Ge(100)-(2×1) passivated with one F per dimer atom (two per dimer), etch step (*Ge)2(*GeF)GeF + Cl(g) → (*Ge)2GeClF + *GeF• (Cl• breaking the Ge-Ge dimer bond), 1.28 nm² surface cell
functional: r²SCAN+rVV10
remark: without the halogen atom's spin-orbit coupling
zero-point contribution to the reaction energy, referenced to the separated reactants and taken to the product: 0.02 eV